Calculated properties

Q: What does DFT-PBEsol give for In₃AgAu (space group C2)?
A: The theoretical density is 9.564 g/cm3, the mean nearest-neighbour distance is 2.758 angstrom, the unit-cell parameter a is 6.034 angstrom, the unit-cell parameter b is 12.85 angstrom, the unit cell dimension c is 5.991 angstrom and the β (conventional cell) is 103.9 deg.